hexagonal NbCu₂ (P6₃/mmc), neutral V_Cu center (site 1 of 2), 36-site supercell, μ_Cu at the Cu-rich limit by DFT-PBEsol => formation enthalpy 1.60 eV
Zr2TiGeO8 (P1), neutral O vacancy (site 4 of 4), 36-atom cell, from the pure elements by DFT-PBEsol => formation enthalpy 5.92 eV
rhombohedral RuCo₇Si₈ (R3), neutral V_Si center (site 4 of 4), relative to the pure elements, supercell of 32 atoms by OFR2 (remark: doubtful: it includes the strain energy of another functional's geometry) => formation enthalpy 2.41 eV
trigonal Rh₂Cu (P-3m1), neutral V_Cu center, 27-site supercell, μ_Rh at the Rh-rich limit by DFT-r2SCAN => formation enthalpy 1.70 eV
rhombohedral Ti₄C₃O (R-3m), neutral Nᵢ center, relative to the pure elements, supercell of 32 atoms by DFT-PBEsol => formation enthalpy 1.60 eV
CaRh2GeP (I4mm), neutral P-on-Ge antisite, 25-atom cell, from the pure elements by OFR2 (remark: doubtful: it includes the strain energy of another functional's geometry) => formation enthalpy -0.19 eV
CaPd2In7 (I4/mmm), neutral Ca-on-Pd antisite, 30-atom cell, from the pure elements by DFT-PBEsol => formation enthalpy 2.22 eV
monoclinic In₂GaAl₃P₆ (C2), neutral Al_In center (site 1 of 2), relative to the pure elements, supercell of 36 atoms by optB86b-vdW (remark: doubtful: it includes the strain energy of another functional's geometry) => formation enthalpy -0.98 eV
tetragonal Pd₈In₂Bi (P4/mmm), neutral Biᵢ center, relative to the pure elements, supercell of 33 atoms by N12 (remark: doubtful: it includes the strain energy of another functional's geometry) => formation enthalpy 0.54 eV
monoclinic BSF (P2₁/m), neutral V_B center, relative to the pure elements, supercell of 24 atoms by rVV10 => formation enthalpy 3.86 eV
tetragonal La₃ScSn₁₂ (P4/mmm), neutral V_Sn center (site 1 of 5), relative to the pure elements, supercell of 32 atoms by AM05 (remark: doubtful: it includes the strain energy of another functional's geometry) => formation enthalpy 1.21 eV
Zr3RhCu2Al3 (P31m), neutral Al vacancy, 27-atom cell, from the pure elements by DFT-HSE06 (remark: doubtful: it includes the strain energy of another functional's geometry) => formation enthalpy 3.06 eV
alpha-CTa₂ (P-3m1), neutral V_Ta center, 27-site supercell, μ_Ta at the Ta-rich limit by PET-OMAD-S (machine-learned potential) => formation enthalpy 4.66 eV
monoclinic ordered AlTa₀.₅Nb₀.₅O₄ (Cm), neutral V_O center (site 6 of 8), relative to the pure elements, supercell of 36 atoms by MACE-MPA-0 (machine-learned potential) => formation enthalpy 5.58 eV
tetragonal Hf₅TiC₆ (P4/mmm), neutral V_C center (site 3 of 4), relative to the pure elements, supercell of 48 atoms by PET-OMAD-S (machine-learned potential) => formation enthalpy 0.88 eV
rhombohedral RbYIn₂Cl₆ (R3), neutral Yᵢ center, relative to the pure elements, supercell of 30 atoms by MACE-MPA-0 (machine-learned potential) => formation enthalpy 0.20 eV
rhombohedral WPt₅ (R32), neutral W_Pt center (next to 9 Pt and 3 W), 24-site supercell, μ_Pt at the Pt-rich limit by DFT (LDA) (remark: doubtful: it includes the strain energy of another functional's geometry) => formation enthalpy 1.34 eV
rhombohedral ordered Ba₀.₅Sr₀.₅TlI₃ (R3), neutral Ba_Tl center (site 2 of 2), relative to the pure elements, supercell of 30 atoms by DFT-HSE06 => formation enthalpy -1.12 eV
rhombohedral Fe₃IrSi₄ (R3), neutral Fe_Ir center, relative to the pure elements, supercell of 32 atoms by DFT-HSE06 (remark: doubtful: it includes the strain energy of another functional's geometry) => formation enthalpy 1.56 eV
cubic BaCa₃Pd (Pm-3m), neutral V_Ba center, relative to the pure elements, supercell of 40 atoms by r2SCAN+SOC (remark: doubtful: it includes the strain energy of another functional's geometry) => formation enthalpy 0.98 eV
monoclinic ordered PbS₀.₄Se₀.₆ (C2/m), neutral V_Pb center (next to 3 S and 3 Se), relative to the pure elements, supercell of 30 atoms by PET-OMAD-S (machine-learned potential) => formation enthalpy 1.66 eV
rhombohedral Fe₃CuSb₁₂ (R-3), neutral V_Fe center, relative to the pure elements, supercell of 32 atoms by DFT-PBEsol => formation enthalpy 1.40 eV
tetragonal Pt₅CdP (P4/mmm), neutral Cd_P center, relative to the pure elements, supercell of 28 atoms by DFT-r2SCAN (remark: doubtful) => formation enthalpy 3.50 eV
Ti7CN6 (C2/m), neutral N vacancy (site 2 of 3), 42-atom cell, from the pure elements by optB86b-vdW (remark: doubtful: it includes the strain energy of another functional's geometry) => formation enthalpy 2.95 eV